4H-SiC, W_i defect, total magnetization (μB): 1 for q = +1, 0 for q = 0 by DD-r2SCAN (remark: from an extrapolated curve; such barriers missed their lab check, and real ones can be far lower) → hole capture barrier Eb (classical, CCD, initial charge state q = 0) 1.93 eV
GaAs, Si_Ga–V_As complex, total magnetization (μB): 1 for q = +1, 0 for q = 0 by HISS (remark: one charge is never the lowest (negative U); from an extrapolated curve; such barriers missed their lab check, and real ones can be far lower) → electron capture barrier Eb (classical, CCD, initial charge state q = +1) 0.39 eV, hole capture barrier Eb (classical, CCD, initial charge state q = 0) 0.04 eV